SnZn2Cs4Si in Amm2 / HSE06 hybrid DFT / formation energy -0.10 eV/atom
ZrHfPbBaO6 in Cm / MS-B86bl / volume 14.8 Å³/atom
barium germanate in R-3, +1% biaxial strain parallel to (11-20) / DFT (PBEsol) / calculated band gap 3.34 eV
HfScCu in P4/mmm / PET-OMat-S (machine-learned potential) / elastic constant C44 49.84 GPa / Poisson's ratio (Hill average) 0.329 / longitudinal speed of sound in a polycrystal 4.001 km/s / transverse speed of sound in a polycrystal 2.022 km/s / elastic Debye temperature 253.1 K
Ir2RuNb in P4/mmm / HSE06 hybrid DFT / formation energy -0.64 eV/atom
SnAg3NaSe4 in P-43m / SCAN / volume 29.3 Å³/atom
Cr2Ba2OSe2F2 in I4/mmm / DFT (PBEsol) (remark: not the ground state) / formation energy -2.07 eV/atom
Sc4AlGa3 in Cm / DFT (PBEsol) / density of states within about 0.2 eV of the Fermi level 0.993 states/eV per atom